{"formula": "VRhPd2", "sg": "Pmmn", "xc": "DFT (r2SCAN)", "bulk resistivity times mean free path along the axis where the product is largest [×10⁻¹⁶ Ω m²]": 36.4}
{"formula": "In1 Mg2 Pd8", "sg": "No. 12", "xc": "DFT (r2SCAN)", "bulk resistivity times mean free path along the axis where the product is largest [×10⁻¹⁶ Ω m²]": 25.1}
{"formula": "Ca1 In4 Sr1 Y2", "sg": "No. 166", "xc": "DFT (r2SCAN)", "bulk resistivity times mean free path along the axis where the product is largest [×10⁻¹⁶ Ω m²]": 16.6}
{"formula": "Bi2 Sn1", "sg": "No. 12", "xc": "r2SCAN+rVV10", "bulk resistivity times mean free path along the axis where the product is largest [×10⁻¹⁶ Ω m²]": 11.1}
{"formula": "Al1 Ba2 Ga1 Zn6", "sg": "No. 12", "xc": "DFT (r2SCAN)", "bulk resistivity times mean free path along the axis where the product is largest [×10⁻¹⁶ Ω m²]": 34.6}
{"formula": "Al3 Cu1 Rh2", "sg": "No. 123", "xc": "DFT (r2SCAN)", "bulk resistivity times mean free path along the axis where the product is largest [×10⁻¹⁶ Ω m²]": 19.1}
{"formula": "SrAg3Zn", "sg": "P63/mmc", "xc": "DFT (r2SCAN)", "bulk resistivity times mean free path along the axis where the product is largest [×10⁻¹⁶ Ω m²]": 17.7}
{"formula": "Fe5 Ir3", "sg": "No. 65", "xc": "DFT (r2SCAN)", "bulk resistivity times mean free path along the axis where the product is largest [×10⁻¹⁶ Ω m²]": 18.2, "transport spin polarization [%]": 74}